First-principles data

## monoclinic InTeS [P2<sub>1</sub>/c]
perturbation theory (r2SCAN) results
ε<sub>∞</sub> (AMSET input): 11.0

## trigonal Ag<sub>2</sub>KCsTe<sub>2</sub> [P-3m1], temperature: 300, bands: hse06, carriers: holes, doping: 19
perturbation theory (r2SCAN) results
ε<sub>∞</sub> (AMSET input): 6.5

## tetragonal BaSe<sub>2</sub>S [P-42<sub>1</sub>m]
perturbation theory (r2SCAN) results
ε<sub>∞</sub> (AMSET input): 6.2

## tetragonal MgAg<sub>2</sub>SiTe<sub>4</sub> [I-4], temperature: 600, bands: hse06, carriers: electrons, doping: 19
perturbation theory (r2SCAN) results
ε<sub>∞</sub> (AMSET input): 7.9